Calculated properties

With RPBE//rev-vdW-DF2, we obtain for Ti(NH)I₂(a) → TiI₂(a) + NH(a), TiN(100), N/Ti termination (remark: the saddle has no imaginary mode on a rigid slab) an activation energy (E_a) relative to the adsorbed reactant state of 2.41 eV.
Calculations on (benzene)(1,3-cyclohexadiene)ruthenium adsorbed on W(110), with half a layer of O in threefold hollows (2×1) (coverage 0.88 per nm², intact) with r²SCAN+rVV10 (remark: not checked against measurements; at best metastable, as a reacted form is lower in r2SCAN+rVV10) yield an adsorption energy, negative when adsorption is favourable of -0.89 eV.
Calculations on C on Si's site next to Hf on Si's site in beta-Si3N4 (P63/m) (charge +1, C1 symmetry, local vibrational mode: the 3rd highest of 3, in a phonon gap) with DFT-r2SCAN (remark: its lab check passed, but had no case like this; may lie within the host's longitudinal optical band) yield a ν_harm of 755 cm^-1.
Calculations on an isolated pair of neutral Sr and Pt atoms (lowest electronic state found, spin-unrestricted) with scalar-relativistic Hartree-Fock (remark: unlike r2SCAN's) yield a net number of unpaired electrons at 0.45 Å of 2.
With a collision-limit estimate on r²SCAN-D4//PBE0-D3(BJ), we obtain for the gas-phase reaction Hf(SiH3)(OMe)3 → Hf(SiH3)(OMe)2 + OMe (remark: not checked against measurements) an upper bound on log10(k∞/s⁻¹) at 200 °C of -35.4, an upper bound on log10(k∞/s⁻¹) at 300 °C of -25.8 and an upper bound on log10(k∞/s⁻¹) at 400 °C of -19.0.
With harmonic transition-state theory on rev-vdW-DF2, we obtain for the reaction SiBr2N(CH3)2* → SiBrN(CH3)2* + Br* on Si-terminated ZrSi2(021) (axes c < a < b) (remark: this method missed its lab check on barriers; no saddle, as the path falls straight to the products) a log10 of the forward rate constant in s⁻¹ at 200 °C of 12.7, a log10 of the forward rate constant in s⁻¹ at 300 °C of 12.8, a log10 of the forward rate constant in s⁻¹ at 400 °C of 12.8 and a log10(k_rev/s⁻¹) at 300 °C, per site at unit coverages of 5.3.
Calculations on an O atom (bonded to 1 In and 2 Zn; 3.82 Å from the defect) at interstitial H (charge +1; as a hydroxyl; nearest metals Zn at 2.5 Å, Zn at 2.6 Å, Zn at 2.6 Å, In at 2.7 Å and In at 3.2 Å) in a-InGaZnO₄ (low density, 5.24 g/cc) with LAK on r²SCAN geometries (remark: such values missed their lab check; a learned potential made the glass; includes a lasting rearrangement of the glass) yield a ¹⁷O C_Q of 4.53 MHz.
Calculations on the aqueous conversion of [SbF2(OH)3]²⁻ (roughly square pyramidal, singlet) to [SbOF2(OH)]²⁻ (seesaw, singlet) (balanced by liquid water) with ωB97M-V/SMD//B3LYP-D4 with no outer waters (remark: not checked against measurements) yield a standard Gibbs energy change at 25 °C of 17.7 kJ/mol.
With r²SCAN+rVV10, we obtain for substitutional Sr_Hf defect at the (100) 180° domain wall of Pca2_1 Hf₀.₅Zr₀.₅O₂ (with the tetragonal pattern reversed and the polar layers in register, cations ordered in planes that alternate along c, charge -2, defect at (0, 0, 0) of the non-polar parent's cell, one defect per 51 Å² of wall, wall moving with oxygen crossing the cation plane) (remark: not checked against measurements) a total barrier to moving the same area of domain wall with no defect present of 0.112 eV.
Calculations on a Zn atom (bonded to 4 O at 1.96 to 2.00 Å and 1 Ag at 2.59 Å; bonded to the added Ag; 2.7 Å into the amorphous In3GaZn2O8 from the interface) at interstitial Ag (charge +1; 0.5 Å into the amorphous In3GaZn2O8 from the interface) in a stack of amorphous HfO2 on amorphous In3GaZn2O8 with r²SCAN ΔSCF on HSE06 geometries (remark: atoms' shifts narrowly missed their lab check; one small model of the interface; includes a wider rearrangement of the stack; atoms move off their sites) yield a Zn 2p BE shift vs. the same atom without the defect of 0.32 eV.
Calculations on the reaction SiH3Cl(g) → SiH3* + Cl* (dissociative adsorption; the two halves go to facing atoms of two dimer rows) at whichever two nearby dimer atoms give the lowest path (bare Si and bare Si) on 2×1 reconstruction of the clean Si(001) surface (2.36 nm² cell) with RPBE//r²SCAN+rVV10 (remark: not checked against measurements) yield an adsorption energy before reaction, E(adsorbed) − E(separated) of 0.14 eV and a reaction energy at the most stable site found, from separated reactants to product of -1.66 eV.
With LDA on r²SCAN+rVV10 geometries, we obtain for a free-standing (100) slab of tetragonal (P42/nmc) Hf₀.₅Zr₀.₅O₂ with 8 cation layers (indexed on a 3.6 × 3.6 × 5.2 Å cell, Hf and Zr in alternate planes, with 4 H2O taken up on each face per 37 Å² cell) (remark: the same calculation in r2SCAN+rVV10 missed its lab check) a specific surface energy (mean of both faces, relative to the crystal and free H2O at 0 K) of -0.93 J/m2.
Calculations on a Ga atom (bonded to 4 O at 1.80 to 1.89 Å) in amorphous indium gallium zinc oxide with an atomic ratio of In:Ga:Zn = 3:1:2 (defect-free, quenched sample 7) with DFT-r2SCAN (remark: such values missed their lab check; a learned potential made the glass) yield a ⁷¹Ga C_Q of 5.5 MHz and a quadrupolar asymmetry of 0.68.
Calculations on an N dangling bond bonded to two Si, close to the interface of Si₃N₄ on (001) Si (1.6 Å into the amorphous Si3N4 from interface 2, total charge +1, reaction: N-H → bare N + H in a nearby bond) with HSE06 + transition-state theory with a kT/h prefactor (remark: one path at one site in one model; the atom ends bonded to another, not bare; a carrier stays in the bands, so the reacting atoms have another charge; not checked against measurements) yield a log10 of the backward rate constant in s⁻¹, including ZPE correction, at 125 °C of -0.8 and a log10 of the backward rate constant in s⁻¹, including ZPE correction, at 400 °C of 5.0.
With r²SCAN+rVV10//rev-vdW-DF2, we obtain for BCl₃* on Cu(111) (remark: the same calculation in rev-vdW-DF2 missed its lab check on binding energies) a G_ads (harmonic), 10 Pa, 200 °C of 0.37 eV, a G_ads (harmonic), 10 Pa, 300 °C of 0.61 eV and a G_ads (harmonic), 10 Pa, 400 °C of 0.84 eV.
With RPBE//rev-vdW-DF2, we obtain for the reaction Ta((CH3)3CN)(CH3NCH2)(N(CH3)2)2* → Ta((CH3)3CN)(N(CH3)2)2* + CH3NCH2* on Si-terminated TaSi2(10-12) an activation energy (E_a) relative to the adsorbed reactant state of 1.13 eV.
With r²SCAN-D4//ωB97X-D3(BJ), we obtain for Rh(CO)₃(NO) → Rh(CO)₂(NO) + CO (gas phase) (remark: not checked against measurements) a 0 K bond dissociation energy of 1.21 eV.
Calculations on a Ga atom (bonded to 4 O; 2.30 Å from the defect) at interstitial H (charge -1; as a hydroxyl; nearest metals Ga at 2.3 Å, Zn at 2.4 Å, Ga at 2.5 Å, Ga at 2.6 Å and Ga at 2.7 Å) in amorphous Ga-Zn-O with Ga:Zn = 5:1 with LAK on r²SCAN geometries (remark: such values missed their lab check; a learned potential made the glass; metals trap two of the electrons, and in HSE06 such forms are almost never as stable as charge +1; includes a lasting rearrangement of the glass) yield a ⁷¹Ga C_Q of 14.9 MHz.
With r²SCAN+rVV10, we obtain for the reaction MoO2Cl2 → MoO2Cl* + Cl* (dissociative adsorption) on bare AlN(10-10) (0.93 nm² cell) a Mo-N bond length of the newly formed bond in the product of 1.83 Å and a Cl-Al bond length of the newly formed bond in the product of 2.17 Å.
With PBEsol at r²SCAN's lattice, we obtain for Sn on Hf's site next to interstitial N in monoclinic HfO2 (P21/c) (charge 0, at a 3-fold site of O, C1 symmetry, local vibrational mode: the only one, mainly a stretch of O-N) (remark: its lab check passed, but had no case like this) a ν_harm of 1174 cm^-1.
Calculations on the gas-phase dissociative ionization e⁻ + Hf(NMe2)2(OEt) → Hf(NMe2)(OEt)⁺ + NMe2 + 2 e⁻ with PBE0-D3(BJ)//ωB97X-D3(BJ) (remark: not checked against measurements) yield a thermochemical onset at 0 K of 9.44 eV.
With DFT-r2SCAN, we obtain for an arsenic atom occupying an oxygen lattice site (As_O) in B4 zinc(II) oxide (neutral, 1 unpaired electron) an As–Zn distance to the 2 nearest Zn neighbors of 2.31 Å, a stretching force constant between arsenic and each of its 2 nearest zinc atoms of 7.3 eV/Å², a d(As–Zn) for the 3rd nearest Zn atom of 2.32 Å, an As–Zn stretching force constant for the 3rd nearest Zn atom of 6.5 eV/Å², a 4th shortest As–Zn interatomic distance of 2.35 Å and a bond-stretching force constant k between As and its 4th closest Zn atom of 5.1 eV/Å².
Calculations on rutile TiO2 with 2 Al for Ti and 1 O vacancy in 8 formula units (lowest arrangement found, (110) film strained 50% of the way to the lattice of RuO2, space group Cm, the ideal rutile cell's axes a ≤ b, single domain at 0 K and fixed strain) with DFT-PBEsol (remark: the same calculation in r2SCAN+rVV10 missed its lab check; the cell is polar, so this may be a frozen ferroelectric's response; undoped rutile TiO2 comes out much too soft) yield a secant permittivity along the film normal between ±1 MV/cm of 30.1, a change in out-of-plane polarization from 0 to 1 MV/cm, for the stiffer sign of the field of 2.46 μC/cm² and an energy density ∫E dP on charging to 1 MV/cm in the stiffer of the two out-of-plane directions of 1.21 J/cm³.
Calculations on a C atom (in C4H13HfN2O; bonded to 3 H and N; C-N 1.45 Å) of the adsorbed product of the step O-Hf(C5H5)(NMe2)2* + H2O → O-Hf(NMe2)2(OH)* + CpH (earlier: HfCp(NMe2)3 binds at O-H and loses NMe2 as HNMe2) on (101) surface of α-cristobalite SiO₂ with a single-silanol density of 4.9 nm⁻² (coverage 0.61 per nm²) with HSE06 ΔSCF on r²SCAN+rVV10 geometries (remark: its lab check passed, but had no case like this; the product may have lower forms) yield a C 1s core-level binding energy (CLBE, from the surface's pre-adsorption vacuum level, aligned to one measured peak) of 291.54 eV.